DFT (r2SCAN) predicts that Co$_{0.37}$Fe$_{0.3}$B$_{0.28}$C$_{0.05}$ glass (remark: a learned potential made the glass) has a density of 7.54 g/cm³. r2SCAN+rVV10 gives amorphous Ti55Bi45 oxide (remark: a learned potential made the glass) a density of 6.43 g/cm³. a learned potential gives amorphous Si71Ta29 oxide a density of 3.546 g/cm³, a number density of 62.949 atoms/nm³ and a mean coordination of the cations of 4.327. r2SCAN+rVV10 gives amorphous Sn$_{0.75}$Ga$_{0.16}$In$_{0.09}$O$_{x}$ (remark: a learned potential made the glass) a density of 6.23 g/cm³.